DFT results

formula	symmetry	method	result
GaSiS	P-3m1	r²SCAN+rVV10	volume 21.3 Å³/atom
Ac1 Ge1 Pd1	P6̄m2	r2SCAN	ΔE_f -0.96 eV atom⁻¹